Computed values

gaseous NbCl3 by PBE0-D3(BJ) → min. d(Nb-Cl) (central atom–ligand) 2.264 Å, d_max(Nb-Cl), center to ligand 2.283 Å, IAO partial charge of the central Nb atom 1.02 e, QTAIM charge on the central Nb 1.74 e
gaseous NbCl5(OH2)⁺, doublet, cation of: aquapentachloroniobium by ωB97X-D3(BJ) → minimum center–ligand bond length r(Nb–Cl) 2.196 Å, largest Nb–Cl separation between centre and ligand 2.450 Å, distance between the niobium and oxygen atoms 2.288 Å, minimum Cl-Nb-Cl angle 63 degrees, widest Cl–Nb–Cl angle 154 degrees, smallest Cl–Nb–O bond angle 78 degrees
gaseous NbCl5(AsH3) by PBE0-D3(BJ) → min. d(Nb-Cl) (central atom–ligand) 2.260 Å, d_max(Nb-Cl), center to ligand 2.329 Å, Nb-As bond length (central atom to ligand) 2.823 Å, IAO partial charge of the central Nb atom 1.22 e, QTAIM charge on the central Nb 2.42 e
gaseous NbCl5(NH3)⁺, doublet, cation of: amminepentachloroniobium by ωB97X-D3(BJ) → minimum center–ligand bond length r(Nb–Cl) 2.211 Å, largest Nb–Cl separation between centre and ligand 2.444 Å, distance between the niobium and nitrogen atoms 2.334 Å, minimum Cl-Nb-Cl angle 62 degrees, widest Cl–Nb–Cl angle 152 degrees, smallest Cl–Nb–N bond angle 80 degrees
gaseous NbCl4(OiPr) by PBE0-D3(BJ) → min. d(Nb-Cl) (central atom–ligand) 2.277 Å, d_max(Nb-Cl), center to ligand 2.335 Å, Nb-O bond length (central atom to ligand) 1.828 Å, IAO partial charge of the central Nb atom 1.38 e, QTAIM charge on the central Nb 2.52 e
gaseous NbCl5(CO)⁺, doublet, cation of: carbonylpentachloroniobium by ωB97X-D3(BJ) → minimum center–ligand bond length r(Nb–Cl) 2.194 Å, largest Nb–Cl separation between centre and ligand 2.430 Å, distance between the niobium and carbon atoms 2.469 Å, smallest C–Nb–Cl bond angle 78 degrees, largest angle subtended at Nb by C and Cl 175 degrees, minimum Cl-Nb-Cl angle 63 degrees